Computed values

According to HSE06, As on O's site in alpha-Al2O3 in R-3c (charge +5, As relaxed off the site, like an interstitial beside a vacancy) (remark: its small supercell probably lowers the symmetry; rough, as an atom is too loosely held to be harmonic) has a stretching force constant between As and O (the 2 nearest O among the neighbors of As and of its starting site) of 28.8 eV/Å², a stretching force constant between As and Al (the 2 nearest Al among the neighbors of As and of its starting site) of 3.3 eV/Å², a stretching force constant between As and Al (the 3rd nearest Al among the neighbors of As and of its starting site) of 4.3 eV/Å² and a stretching force constant between As and Al (the 4th nearest Al among the neighbors of As and of its starting site) of 4.2 eV/Å².